Simulation summary

crystal	symmetry	case	theory	remark	result
tetragonal CaZn4Si3	P4/mmm	-	r²SCAN+rVV10	-	DOS within ~0.4 eV of E_F 0.172 states/eV per atom
tetragonal ScHfTaO6	P42nm	(100) surface plane, 4.8 Å thick film	PBEsol	-	calculated electronic band gap 4.03 eV
monoclinic RhPoAt	C2/m	-	r²SCAN+D3(BJ)-ATM+SOC	doubtful: it includes the strain energy of another functional's geometry	ΔE_f -0.12 eV per atom
Cr2O3 (chromic oxide)	-	(010)-oriented slab, t ≈ 8 Å, outermost Cr atoms replaced with Al	r²SCAN	-	net magnetization 0.60 Bohr magnetons per atom
trigonal ZrSn3S6Se2	P3m1	substitutional phosphorus impurity at the sulfur site (site 4 of 6), 1 of 18 replaced	DD-r²SCANH	-	calculated largest E_g near the Fermi energy 1.018 eV; calculated E_LUMO − E_HOMO 1.018 eV; net μ_spin per cell 1 Bohr magnetons; max. atomic spin moment m_s 0.476 Bohr magnetons
trigonal Hf2ZrSiC4	P3m1	neutral vacancy on the hafnium sublattice (site 2 of 2), 32-atom supercell, referenced to the pure elements	r²SCAN+D3(BJ)+SOC	-	E_form 9.06 eV
rhombohedral Ir2PdNi	R-3m	(11-20) surface plane, 6.7 Å thick film	vdW-DF-cx	-	workfunction 4.60 eV
orthorhombic Ir2AlGaO8	Imm2	-	MACE-MPA-0 (machine-learned potential)	-	speed of sound (shear waves, polycrystal) 3.040 km/s; Debye temperature Θ_D from the average sound velocity 464.6 K